{"formula": "Sn2PtSe6", "sg": "P-3m1", "case": "Ga at the Sn position, 1 of 8 replaced", "xc": "GGA-PBE", "remark": "doubtful: it includes the strain energy of another functional's geometry", "substitution energy E_sub [eV]": 0.00}
{"formula": "In4AlN2Sb3", "sg": "Cm", "case": "Ge at the Sb position (next to 4 In), 1 of 9 replaced", "xc": "GGA-PBE", "substitution energy E_sub [eV]": 0.21}
{"formula": "Sr2HfSnO6", "sg": "C2/m", "case": "Al substituting for Sn, 1 in 4", "xc": "GGA-PBE", "remark": "doubtful: it includes the strain energy of another functional's geometry", "substitution energy E_sub [eV]": -1.70}
{"formula": "wurtzite ZnTe", "sg": "P63mc", "case": "In at the Zn position, doped at 1 in 18, biaxially strained by +0.8% in the (0001) plane", "xc": "GGA-PBE", "remark": "doubtful", "substitution energy E_sub [eV]": 1.04}
{"formula": "NbTi3Si2Ge2", "sg": "Pm", "case": "Ga at the Si position (site 1 of 2), 1 of 8 replaced", "xc": "PET-OMat-S (machine-learned potential)", "substitution energy E_sub [eV]": 0.24}
{"formula": "HfZr2N3", "sg": "P-3m1", "case": "C substituting for N (site 4 of 4), 1 in 18", "xc": "r2SCAN meta-GGA", "remark": "doubtful: it includes the strain energy of another functional's geometry", "substitution energy E_sub [eV]": 2.10}
{"formula": "PtHg2GaPb2", "sg": "R-3m", "case": "Zn at the Ga position, 1 of 4 replaced", "xc": "MACE-MPA-0 (machine-learned potential)", "substitution energy E_sub [eV]": 0.02}
{"formula": "LiC", "sg": "Immm", "case": "Ga at the C position, 1 of 16 replaced", "xc": "MACE-MPA-0+D3(BJ) (machine-learned potential)", "substitution energy E_sub [eV]": 2.99}